Crystal; Case; Theory; Remark; Result
hydroxylated rutile SnO2(110), with 4.7 terminal OH and 4.7 bridging OH per nm²; reaction O-H* + ZnCl2 → O-ZnCl* + HCl (first ligand exchange), 1.29 nm² cell; transition-state theory on rev-vdW-DF2//r²SCAN+rVV10; "r2SCAN+rVV10 missed its lab check on barriers; a higher saddle may lie on the way; sensitive to the slab's thickness; the products lie above the transition state"; "decadic logarithm of the rate per available site in 1/s, from the gas phase over the barrier, at 1 Torr and 300 °C 2.6; decadic logarithm of the rate per available site in 1/s, from the gas phase over the barrier, at 1 Torr and 400 °C 2.5; base-10 logarithm of the rate constant (s⁻¹) at 100 °C, with the adsorbed state as the initial state -0.4; base-10 logarithm of the rate constant (s⁻¹) at 200 °C, with the adsorbed state as the initial state 2.3; base-10 logarithm of the rate constant (s⁻¹) at 300 °C, with the adsorbed state as the initial state 4.1; base-10 logarithm of the rate constant (s⁻¹) at 400 °C, with the adsorbed state as the initial state 5.3"
MgF₂ (110) surface; reaction Mg* + F* + SiI4(g) → MgI* + SiFI3(g) at a top Mg atom (originally bonded to 5 F), 1.58 nm² surface cell; ωB97M-V//r²SCAN+rVV10; not checked against measurements; ligand uptake energy (negative = exothermic) -0.09 eV
methylated a-SiO₂ representing SiOCH, with surface densities of 2.8 nm⁻² for Si-CH₃ and 1.4 nm⁻² for OH; (1,3-cyclohexadiene)(p-cymene)ruthenium adsorbed, 1.45 nm² supercell; transition-state theory on HSE06-D3(BJ)//r²SCAN+rVV10; "not checked against measurements; one patch of a glass that a learned potential made; the slab may have a lower form"; "activation energy for molecular desorption from the Arrhenius equation at 250 °C 0.90 eV; log10(k_des/s⁻¹) for molecular desorption at 150 °C 8.3; log10(k_des/s⁻¹) for molecular desorption at 250 °C 10.4; log10(k_des/s⁻¹) for molecular desorption at 350 °C 11.8; log10(k_des/s⁻¹) for molecular desorption at 450 °C 12.7"
Cl on O's site in amorphous In-Zn oxide (In:Zn = 1:1); at an O site originally bonded to Zn at 1.97 Å, In at 2.17 Å, In at 2.17 Å, In at 2.22 Å; HISS; "a learned potential made the glass; not checked against measurements; one site in one model"; "reaction energy Er for occupying the vacant O site from ½Cl₂ (charge state going from 0 to +1, electron chemical potential at the CBM, negative if downhill) -2.49 eV; reaction energy Er for occupying the vacant O site from ½Cl₂ (charge state going from +2 to +1, electron chemical potential at the CBM, negative if downhill) -2.25 eV"